Simulation summary

crystal, case, method, remark, deformation energy of the surface [eV], E_def(adsorbate) [eV], interaction energy of adsorbate and substrate frozen in their adsorbed geometries [eV], nonlocal dispersion component of E_ads [eV]
RuCp2 adsorbed on amorphous Al2O3 with 7.2 OH per nm², molecularly adsorbed at 0.90 per nm², r2SCAN+rVV10, "one small patch, and a learned potential made the glass; the surface is metastable, as it has a lower form", 0.05, 0.01, -0.92, -0.53